r2SCAN gives the tungsten nitride W2N in P6_3/mmc, #194 a calculated VBM–CBM gap of 0.00 eV.
r2SCAN gives Gd2Cr3O12 in C2/c (remark: the magnetic order is undecided) a net magnetic moment μ of 0.00 μ_B/atom.
r2SCAN gives the (001) surface of Mn15RuN16 in Im-3m (slab: large) a meta-GGA (r2SCAN) adsorption energy for *N of 1.45 eV, a meta-GGA (r2SCAN) adsorption energy for *O of 1.60 eV and an E_ads(N) − E_ads(O) (r2SCAN) of -0.15 eV.
r2SCAN gives the hafnium vanadium nitride HfV2N3 in Immm, #71 a net magnetic moment μ of 0.00 μ_B/atom.
r2SCAN predicts that the tantalum iridium germanide Ta3Ir12Ge2 in P2_1/m, #11 has a formation enthalpy of -0.55 eV per atom.
r2SCAN gives Pt6InGa5 in P6/mmm an average volume per atom of 18.0 Å³ per atom.
r2SCAN+rVV10 gives MnIn14GeTe8Se16 in P1, #1 a bulk modulus of 18 GPa.
r2SCAN+rVV10 predicts that InSn2Bi in Pmmn has an average volume per atom of 28.1 Å³ per atom.